First-principles data

binary-encounter-Bethe (BEB) theory on G0W0 levels//ωB97X-D3(BJ) predicts that gaseous Sn(NEtMe)4 (name: tetrakis(ethylmethylamido)tin) (remark: this method missed its lab check) has a peak total electron-impact ionization cross section of 51.1 Å². r2SCAN ΔSCF predicts that substitutional carbon on the oxygen site complexed with substitutional gallium on the hafnium site in HfZrO4 [Pc, No. 7] (polar orthorhombic phase, Hf and Zr in alternate (001) planes, charge +1, on the O site with 2 Hf at 2.12 to 2.24 Å and 2 Zr at 2.15 to 2.26 Å, atom: Ga with 4 O at 1.86 to 2.05 Å and 1 C at 1.93 Å, part of the defect) (remark: such values missed their lab check, which had only other elements) has a core-level Ga 2p binding-energy shift (relative to Ga on Hf's site at charge -1) of -0.42 eV, an initial-state part of the Ga 2p shift (relative to Ga on Hf's site at charge -1) of -0.14 eV and a final-state (screening) part of the Ga 2p shift (relative to Ga on Hf's site at charge -1) of -0.28 eV. r2SCAN+rVV10 predicts that monoclinic Hf0.5Zr0.5O2, space group P21/c, with Ba on 6.25% and Nb on 12.5% of cation sites (stress-free, Hf13Zr13Nb4Ba2O64 SQS supercell, one configuration) (remark: the monoclinic phase is strongly distorted) has a mean static permittivity (at fixed strain) of 22.1, a lowest principal static permittivity (at fixed strain) of 17.2, a middle principal static permittivity (at fixed strain) of 23.0 and a highest principal static permittivity (at fixed strain) of 26.1. r2SCAN+rVV10 gives the removal of one surface atom as CCl2(g) on initially bare diamond(100), with symmetric dimers (2×1), after adsorbing 19.8 Cl per nm² (1.01 nm² cell) (remark: not checked against measurements; a rebuilt layer, which a real surface needn't reach; an upper bound; r2SCAN+rVV10's magnetism here may be an artefact) a removal energy (at the easiest site found, with any ligands taken from the surface) of 4.58 eV. r2SCAN+rVV10 gives the reaction Si-Si + HCl → Si-Cl + H-Si of one molecule with one Si-Si bond in amorphous silicon nitride with excess silicon and 13 at.% incorporated H (SiN:H, simulated as Si52N56H16) (at one 2.43 Å bond picked for a low transition state, with the attacked Si bonded to 3 N and 1 Si, and the leaving Si to 1 H, 2 N and 1 Si at angles of 106°, 110° and 117° to the bond, before the molecule comes) (remark: the glass is a bond-switching model) a Bader charge of the attacked Si of 2.22 e and a Bader charge of the leaving Si of 2.26 e. DFT (PBEsol) predicts that the band of the bend of CH bonded to two C and Pt (the 7th highest in wavenumber of 7 such; 2 modes per cell) at the reacting site after the step Pt(MeCp)Me3 → Pt(MeCp)Me2* + Me* on Ru(0001) covered by a quarter monolayer of hcp-hollow O in a (2×2) structure (1.0 nm² surface cell) (remark: such values missed their lab check in r2SCAN+rVV10; the product may have lower forms) has a harmonic wavenumber (intensity-weighted mean) of 767 cm-1. DFT (PBEsol) predicts that the band of the bend of CH bonded to two C and two Mo (mixed with the skeletal bend at CH bonded to two C and two Mo; the 7th highest in wavenumber of 7 such; 3 modes per cell) at the reacting site after the step RuCp2 → Ru(C5H5)* + C5H5* on uncovered (110) face of molybdenum (1.1 nm² surface cell) (remark: not checked against measurements; the product may have lower forms) has an infrared intensity (per cell, field normal to the surface) of 1.6 km/mol. transition-state theory on rev-vdW-DF2//r2SCAN+rVV10 predicts that the etch step CH3F(g) → CH3 (on 1 Zr) + F (on 1 Zr) (CH3F breaking its C-F bond) on clean ZrN(100) (1.36 nm² supercell) (remark: not checked against measurements) has a log10 of the rate of crossing the barrier in s⁻¹ (from the gas at 1 Torr, per free site, 25 °C) of 4.3, a log10 of the rate of crossing the barrier in s⁻¹ (from the gas at 1 Torr, per free site, 250 °C) of 3.8, a log10 of the rate of crossing the barrier in s⁻¹ (from the gas at 1 Torr, per free site, 600 °C) of 3.8, a log10 of the rate constant of crossing the barrier in s⁻¹ (from the adsorbed state, 25 °C) of 7.8, a log10 of the rate constant of crossing the barrier in s⁻¹ (from the adsorbed state, 250 °C) of 10.2 and a log10 of the rate constant of crossing the barrier in s⁻¹ (from the adsorbed state, 600 °C) of 11.5. DFT (r2SCAN) predicts that an extra tungsten atom in organosilicate glass (SiCOH) with one methyl group per three Si (net charge +1, Fermi energy at midgap, cell average over ground-state sites) (remark: not checked against measurements; the glass is a bond-switching model) has a solution energy (against bulk W) of 5.77 eV and a solution energy (against a free W atom) of -2.15 eV. DFT (r2SCAN) predicts that an O vacancy near the o-HfO2(100)/a-SiO2 interface (3.0 Å into the orthorhombic HfO2 from interface 1, total charge +1, reaction: H in the O vacancy → the vacancy + H on a nearby anion) (remark: one path at one site in one model; not checked against measurements) has a forward barrier of 3.05 eV, a reverse barrier of 1.09 eV and a reaction energy (final less initial state) of 1.96 eV. r2SCAN+rVV10 gives polar o-phase (Pca21) ZrO2(001) with IrAl(110) top and bottom contacts shorted together (8-cation-layer monodomain film, abrupt interfaces, CsCl-type IrAl electrodes strained to match, cubic fluorite as the polarization reference) (remark: this method missed its lab check; includes any change in the interface's bonding) a change in the electron barrier on polarization switching (pointing away from the electrode minus toward it) of -0.39 eV and an effective screening length of -0.029 Å. G0W0@ωB97X-D3(BJ)//ωB97X-D3(BJ) gives gaseous Zr(tBu)Cl3 (name: (tert-butyl)trichlorozirconium) (remark: not checked against measurements) a binding energy of occupied level 1 (counted from the highest, with levels of like energy grouped) of 9.1 eV, a binding energy of occupied level 2 (counted from the highest, with levels of like energy grouped) of 11.7 eV, a binding energy of occupied level 3 (counted from the highest, with levels of like energy grouped) of 11.9 eV, a binding energy of occupied level 4 (counted from the highest, with levels of like energy grouped) of 12.3 eV, a binding energy of occupied level 5 (counted from the highest, with levels of like energy grouped) of 12.4 eV and a binding energy of occupied level 6 (counted from the highest, with levels of like energy grouped) of 13.1 eV. DFT (PBEsol) predicts that the band of the torsion of OH bonded to Hf (one mode per cell) at the reacting site after the step O-HfCl(OH)2* + H2O → O-Hf(OH)3* + HCl (earlier: HfCl4 binds at O-H and loses Cl as HCl, then H2O replaces the grafted group's Cl with OH, releasing HCl (twice)) on hydroxylated α-cristobalite SiO2(101) (single silanols, 4.9 OH/nm²) (1.6 nm² surface cell) (remark: such values missed their lab check in r2SCAN+rVV10; the product may have lower forms; less sure, as it couples to atoms that were held) has a harmonic wavenumber of 439 cm-1. r2SCAN on HSE06 geometries predicts that substitutional germanium on the aluminum site complexed with substitutional hafnium on the aluminum site in α-Al2O3 [R-3c, No. 167] (charge -1, spin 1/2, about C3 symmetry, nucleus: O with 4 Al at 1.86 to 1.98 Å, 3.02 Å from the atom with the most spin, mean of 3 alike) has a quadrupole coupling eQVzz/h of ¹⁷O of 2.18 MHz and a net spin on the atom (in its Voronoi cell) of 0.030 electrons. HSE06 on r2SCAN geometries gives Se-substituted AlSb (F-43m, Sb-site dopant fraction 6.25%, dopant concentration 1.1×10²¹ cm⁻³) (periodically repeated neutral impurity, at the pure host's r2SCAN+rVV10 lattice constants, SOC not included) (remark: not checked against measurements; its carriers are neither clearly free nor bound) a band velocity relative to the undoped band's (corrected for the array's band folding, conduction band, at the level that one electron per dopant would reach) of 0.91, a spectral weight kept by the unfolded band (conduction band, at the level that one electron per dopant would reach) of 61 %, a share of the band on Se (conduction band, at the level that one electron per dopant would reach) of 7.7 % and a share of the band on the replaced atom before doping (conduction band, at the level that one electron per dopant would reach) of 3.4 %. ωB97X-D3(BJ) predicts that the product complex of the vapor-phase ligand redistribution Al(C2H5)F2 + Zn(C2H5)2 → Al(C2H5)2F + Zn(C2H5)F (singlet state) has a Zn-F distance (bond that the reaction forms) of 1.98 Å and a Zn-F Mayer bond order (bond that the reaction forms) of 0.37. DFT-LDA gives polar orthorhombic (Pca21) HfO2 with Ca on 6.25% of the cation sites and W on 6.25% of the cation sites (cell and ions relaxed to zero stress, single Hf28Ca2W2O64 SQS cell, single-domain state, 1 along the long axis, 3 along P measured from the fluorite phase) (remark: not checked against measurements) an elastic constant C11 of 396 GPa, an elastic constant C22 of 394 GPa, an elastic constant C33 of 379 GPa, an elastic constant C23 of 134 GPa, an elastic constant C13 of 127 GPa and an elastic constant C12 of 159 GPa. r2SCAN ΔSCF on HSE06 geometries predicts that an N atom (bonded to 3 Ga at 1.87 to 1.88 Å; 3.6 Å from the defect's centre; 0.8 Å into the GaN from the interface at the N face (000-1) of GaN) at a Si dangling bond (backed by three N) (charge 0; spin moment 1 μB; 1.0 Å into the amorphous Si3N4 from the interface at the N face (000-1) of GaN) in a stack of polar-oriented GaN with Si3N4 overlayers (remark: atoms' shifts narrowly missed their lab check; one small model of the interface; the mean of any spin-split line) has a core-level N 1s binding-energy shift (relative to the same atom without the defect) of 0.00 eV. LAK on r2SCAN geometries gives an In atom (with a share of the trapped electrons; neighbours O at 2.16, 2.18, 2.18 and 2.29 Å; nearest metal Zn at 2.65 Å; 2.1 Å from the defect) at an O vacancy holding one H (charge -1; as H on metal; the missing O was bonded to 1 In and 3 Zn; nearest metals Zn at 1.6 Å, Zn at 1.9 Å, In at 2.1 Å, Zn at 2.5 Å and Zn at 3.1 Å) in amorphous In-Zn-O with In:Zn = 1:5 (remark: such values missed their lab check, which had only other elements; a learned potential made the glass; it may ionize in a larger cell; metals trap two of the electrons, and in HSE06 such forms are almost never as stable as charge +1) a quadrupole coupling C_Q of ¹¹⁵In of -207 MHz and a field-gradient asymmetry η of 0.27. collision-limit rate theory on r2SCAN-D4//ωB97X-D3(BJ) gives the gas-phase ligand-exchange reaction HfH3I + BH3 → HfH4 + BH2I (remark: not checked against measurements; no saddle was found, and the real rate may be far lower; the pair may be trapped as a complex) a log10 of an upper bound on the rate constant in cm³ molecule⁻¹ s⁻¹ (100 °C, high-pressure limit) of -27.7, a log10 of an upper bound on the rate constant in cm³ molecule⁻¹ s⁻¹ (200 °C, high-pressure limit) of -23.9, a log10 of an upper bound on the rate constant in cm³ molecule⁻¹ s⁻¹ (300 °C, high-pressure limit) of -21.3 and a log10 of an upper bound on the rate constant in cm³ molecule⁻¹ s⁻¹ (400 °C, high-pressure limit) of -19.6. binary-encounter-Bethe (BEB) theory on Hartree-Fock orbitals with an ωB97M-V threshold gives gaseous VH2 (name: vanadium dihydride) (remark: not checked against measurements; its ionization threshold is unsure) an electron energy at the peak of the ionization cross section of 62 eV. HSE06 on r2SCAN geometries gives a Zn atom (bonded to 4 O; 2.76 Å from the defect) at an O vacancy (charge 0; the missing O was bonded to 3 Ga; nearest metals Ga at 2.2 Å, Ga at 2.3 Å, Ga at 2.3 Å, Zn at 2.8 Å and Ga at 3.1 Å) in amorphous oxide with a metal composition of In:Ga:Zn = 1:4:1 (remark: such values missed their lab check; a learned potential made the glass; includes a lasting rearrangement of the glass) a quadrupole coupling C_Q of ⁶⁷Zn of 21.2 MHz. ωB97M-V/SMD//B3LYP-D4 gives the second transition state in the aqueous oxidation of the Si-Si bond of SiF-Si at a corner of a ten-atom cage cut from silicon and capped with H, as on a (111) face (a cluster model of silicon) by HO2⁻ (3 further explicit waters, etchant at 1 mol/L, multistep oxidation; at this point: Si-O forms, Si-Si breaks, O-O breaks and H transfer) a Si-Si Wiberg bond order (bond to the leaving group) of 0.70, an intrinsic atomic orbital charge on the central Si of 0.52 e, an intrinsic atomic orbital charge on the leaving Si of 0.60 e and a Si-O Wiberg bond order (forming bond) of 0.19. r2SCAN+rVV10 predicts that ZrO2 in the tetragonal P42/nmc phase with 6.25% barium and 12.5% niobium substitution on the cation sublattice (stress-free, Zr26Nb4Ba2O64 SQS supercell, one configuration) (remark: not checked against measurements; the tetragonal cell is distorted, and is tetragonal only on average; the cell is held, and may deform if free) has a mean optical permittivity of 5.08. r2SCAN+rVV10 predicts that the etch step (*P)2(*PH)GaCl → the surface without it + GaCl(g) (GaCl leaving; once the site has reacted with 1 HCl) on bare GaP(110) (1.25 nm² cell) (remark: not checked against measurements; a spin crossing wasn't calculated; it's only for a move to another site; the saddle may be that of another motion) has an overall barrier (largest rise from any state to a later one, desorption included) of 3.31 eV. DFT (r2SCAN) gives LiF [Fm-3m] (in shear on (111) along [11-2], other stresses relaxed) a shear modulus (at small strain) of 53 GPa. rev-vdW-DF2 gives Ti(CH3)Cl3 adsorbed on Al-terminated γ-TiAl(110) precovered with 8.8 CH3 per nm² (supercell area of 1.37 nm²) (remark: the surface itself rearranges; the layer has a lower arrangement that the search missed; the search may have missed a lower arrangement of the layer; may include a further rebuilding of the surface; the layer is metastable) a net Bader charge on the adsorbate of -1.57 e, a work function change on adsorption of -0.25 eV and a highest harmonic wavenumber of the adsorbate of 3065 cm-1. LC-ωPBE-D3(BJ)/SMD//B3LYP-D4 gives the aqueous cleavage of the Si-O bond of Si(OH)3-OH by water (1 further explicit water, in pure water, associative path) (remark: this method missed its lab check; the change with temperature is unreliable) a log10 of the Eyring rate per bond in s⁻¹ (80 °C, in pure water) of -4.0 and a log10 of the Eyring rate per bond in s⁻¹ (160 °C, in pure water) of -2.4. DFT (r2SCAN) gives an O atom (bonded to 3 Ga; 2.81 Å from the defect) at an O vacancy holding one H (charge +1; as H on metal; the missing O was bonded to 2 In and 2 Ga; nearest metals Ga at 1.9 Å, Ga at 2.2 Å, In at 2.4 Å, In at 2.4 Å and Zn at 3.5 Å) in amorphous In-Ga-Zn oxide (In:Ga:Zn = 2:3:1) (remark: such values missed their lab check; a learned potential made the glass; the sign means little, as η is near 1) a quadrupole coupling C_Q of ¹⁷O of 4.51 MHz and a field-gradient asymmetry η of 0.91. RPBE on r2SCAN geometries gives Zr on Al's site in ScAl [Pm-3m] (remark: not checked against measurements) a solution energy (against bulk Zr and bulk Al) of 0.55 eV. HSE06 ΔSCF on r2SCAN geometries predicts that substitutional aluminum on the gallium site complexed with substitutional aluminum on the gallium site in beta-Ga2O3 [C2/m, No. 12] (charge 0, on the Ga site with 6 O at 1.94 to 2.08 Å, atom: O with 2 Ga at 1.87 to 2.09 Å and 2 Al at 1.95 to 2.01 Å, 2.0 Å from the defect) (remark: such values missed their lab check) has a core-level O 1s binding-energy shift (relative to the same site in the perfect crystal) of 0.07 eV and a core-level O 1s binding-energy shift (relative to the mean over O's sites in the perfect crystal) of 0.18 eV. DFT (r2SCAN) gives an O atom (bonded to 4 In; to 4 In and 1 Ga without the defect; 2.57 Å from the defect) at an O vacancy holding two H (charge 0; as two H on metals; the missing O was bonded to 1 In and 2 Ga; nearest metals Ga at 2.0 Å, Ga at 2.1 Å, In at 2.4 Å, In at 2.9 Å and Ga at 3.6 Å) in amorphous In-Ga-O with In:Ga = 2:1 (remark: such values missed their lab check; a learned potential made the glass) a quadrupole coupling C_Q of ¹⁷O of 1.55 MHz and a field-gradient asymmetry η of 0.61.